DFT results

mBJ gives RbMgSb (space group P4/nmm) (at 1 GPa) a theoretical lowest direct bandgap of 1.798 eV.